DFT results

## BaY4In5 (P4/mmm, No. 123)
PET-MAD-S 1.6 (machine-learned potential) results
remark: without LO-TO splitting
highest zone-center phonon frequency: 139 cm-1

## Pb7S2Te5 (P-1, No. 2), gallium-for-lead substitution (next to 3 S and 3 Te), on 1 of 14 sublattice sites
PBEsol results
substitution energy: 0.9 eV

## NbCo4Al5 (P4/mmm, No. 123)
r²SCAN results
density of states within about 0.4 eV of the Fermi level: 0.479 states/eV per atom

## ikunolite (Bi4S3), phosphorus-for-sulfur substitution (6-fold site), on 1 of 12 sublattice sites
rVV10 results
density of states within about 0.4 eV of the Fermi level: 0.204 states/eV per atom

## Ta4TiVO12 (Cm, No. 8)
PBEsol+DMFT results
calculated band gap: 0.0 eV

## TaMo2CN2 (P-6m2), (11-20) surface, 7.2 Å film
HSE06 results
calculated band gap: 0.0 eV

## Sc4SiAsS2 (P2/m, No. 10), aluminum-for-silicon substitution, on 1 of 4 sublattice sites
TM results
density of states within about 0.4 eV of the Fermi level: 0.325 states/eV per atom

## Zr7C2N5 (P-1, No. 2), neutral zirconium monovacancy (next to 3 C and 3 N), 28-atom supercell, referenced to the pure elements
LDA results
remark: doubtful: it includes the strain energy of another functional's geometry
formation energy: 6.1 eV

## Sc3P(0 1 0) surface (Pnma, No. 62), 4.1 Å thick film
PET-OMat-S (machine-learned potential) results
surface energy: 1.3 J/m2

## Ca2Ni2Ge, film with its surfaces parallel to the (100) planes, film thickness ~9 Å, plane indexed on the ordered lattice, Li replacing the outermost Ca atoms
r²SCAN results
density of states within about 0.2 eV of the Fermi level: 0.646 states/eV per atom

## Ba4Ni4SiGe7 (Cm, No. 8)
PET-OMat-S (machine-learned potential) results
elastic Debye temperature: 265.0 K

## CdZn2S3 (Cm), Ag substituting for Cd (site 2 of 2), 1 in 6
HSE06 results
remark: doubtful: it includes the strain energy of another functional's geometry
substitution energy: 2.4 eV

## Mg2Nb2O7(0 1 0) surface (C2/m, No. 12), 13.1 Å thick film
rev-vdW-DF2 results
ionization energy: 7.2 eV

## Sr3Pd3Si (P-1)
PBEsol results
density of states within about 0.4 eV of the Fermi level: 0.473 states/eV per atom

## BaBi3 (Pm-3m, No. 221), antimony-for-bismuth substitution, on 1 of 24 sublattice sites
rev-vdW-DF2 results
remark: doubtful: it includes the strain energy of another functional's geometry
substitution energy: 0.1 eV

## Ba2O(1 0 0) surface (P4/nmm, No. 129), 7.6 Å thick film
MS-PBEl results
density of states within about 0.2 eV of the Fermi level: 1.041 states/eV per atom

## Ca4NiO6 (R-3c), S substituting for O, 1 in 24
HSE06 results
calculated widest gap near the Fermi level: 2.551 eV
calculated gap between filled and empty levels: 2.551 eV

## Cs2UBr6 (Fm-3m, No. 225)
r²SCAN results
remark: doubtful: it includes the strain energy of another functional's geometry
formation energy: -2.0 eV/atom

## Ba2Pd6AlB (C2/m, No. 12), neutral hydrogen interstitial, 30-atom supercell
r2SCAN+rVV10 results
density of states within about 0.4 eV of the Fermi level: 0.371 states/eV per atom

## Mg6CdZnO8 (Cmmm, No. 65)
r²SCAN results
lattice constant a: 6.079 Å
lattice constant b: 17.25 Å
lattice constant c: 3.027 Å

## PbMn2I6 (C2/m, No. 12)
r2SCAN+rVV10 results
calculated widest gap near the Fermi level: 2.307 eV
calculated gap between filled and empty levels: 2.307 eV

## SnSO (P213, No. 198)
HSE06 results
median energy of the optical transitions: 5.354 eV

## TiAl7 (Fm-3m), neutral Al vacancy (next to 10 Al and 2 Ti), 32-atom cell
PBEsol+DMFT results
largest lasting moment of a d shell in the paramagnet: 0.227 μB
largest instantaneous moment of a d shell: 1.698 μB

## RuRhCoAl3 (P3m1), (11-20) surface, 4.1 Å film
r²SCAN results
surface energy: 2.4 J/m2

## MgLaIrGe2(1 0 0) surface (I-4m2, No. 119), 10.4 Å thick film
r²SCAN results
surface energy: 1.3 J/m2

## Zn3Mo2O9 (P21/m, No. 11), hafnium-for-molybdenum substitution (site 2 of 2), on 1 of 4 sublattice sites
r2SCAN+rVV10 results
net spin moment of the cell: 2 μB
largest spin moment on one atom: 0.455 μB

## FeAs4(1 1 0) surface (C2/m, No. 12), 10.5 Å thick film
HSE06 results
electron affinity: 4.6 eV

## ZrAuZn4 (P6/mmm, No. 191), neutral antisite zinc on the zirconium sublattice, 36-atom supercell, referenced to the pure elements
r²SCAN results
formation energy: 2.1 eV

## Pb6S5 (C2/m, No. 12), indium-for-lead substitution (site 2 of 2), on 1 of 18 sublattice sites
HSE06 results
calculated gap between filled and empty levels: 0.000 eV

## CsK2Cu3Sb2 (R-3m, No. 166), neutral antimony monovacancy, 32-atom supercell
mBEEF results
largest spin moment on one atom: 0.015 μB

## Zr4RhGa (I422, No. 97)
PET-OMat-S (machine-learned potential) results
shear modulus (Hill average): 27.67 GPa
Young's modulus (Hill average): 76.60 GPa
elastic constant C11: 148.3 GPa
elastic constant C12: 102.0 GPa
elastic constant C13: 83.54 GPa
elastic constant C33: 157.3 GPa

## CaAu2Si2 (I4/mmm), (100) surface, 10.8 Å film
r²SCAN results
surface energy: 1.0 J/m2